## C2H12F6N6Ti (#12), under 2 GPa
GLLB-SC results
calculated band gap: 4.2 eV